{"formula": "Mg/Sb co-substituted anatase TiO2 with 1 Mg and 2 Sb on the Ti sublattice per 16 f.u.", "case": "lowest-energy config. found, stress σ = 0", "xc": "DFT-LDA", "remark": "the same calculation in r2SCAN+rVV10 missed its lab check; the rutile cell can't hold a distortion that may lower it; these methods wrongly put other TiO2 phases below rutile", "E − E_rutile [meV per formula unit]": 21.2}
{"formula": "anatase-type TiO2 with 4 substitutional Sb and 1 vacancy, all on the Ti sublattice, per 16-formula-unit cell", "case": "lowest-energy config. found, stress σ = 0", "xc": "HSE06 on r2SCAN+rVV10 geometries", "remark": "the same calculation in r2SCAN+rVV10 missed its lab check; the rutile cell can't hold a distortion that may lower it; these methods wrongly put other TiO2 phases below rutile", "E − E_rutile [meV per formula unit]": 30.2}
{"formula": "anatase TiO2 with 3 V for Ti and 1 Li for Ti in 16 formula units", "case": "lowest arrangement found, stress-free", "xc": "DFT (PBEsol)", "remark": "the same calculation in r2SCAN+rVV10 missed its lab check; these methods wrongly put other TiO2 phases below rutile", "E − E_rutile [meV per formula unit]": -55.5}